Crystal & Functional & Remark & d_min(P–Ta) [Å] \\
\hline
N-terminated ε-TaN(10-11) with one Ta atom 3.7 Å below the surface replaced by P & rev-vdW-DF2 & metastable, as a structure with a displaced host atom lies lower & 2.74 \\